Simulation summary

Hf6CN2 (P-31m) / r2SCAN+SOC / density of electronic states g(E) within roughly 0.2 eV on either side of the Fermi level: 0.779 states/eV per atom
O1 Sc3 (P6₃22, no. 182), (112̄0) slab, 5.6 Å thick / GGA-PBEsol / calculated VBM–CBM gap: 0.0 eV
Al5 Cu1 Hf1 (P4/mmm, no. 123), Bᵢ (q = 0), supercell of 28 atoms / r2SCAN+SOC / density of electronic states g(E) within roughly 0.4 eV on either side of the Fermi level: 0.385 states/eV per atom
As3 Cd2 Cs1 Mg2 (Pmmm, no. 47), Ag_Cd, on 1 of 8 sublattice sites / optB88-vdW (remark: doubtful: it includes the strain energy of another functional's geometry) / energy of substitution: 0.7 eV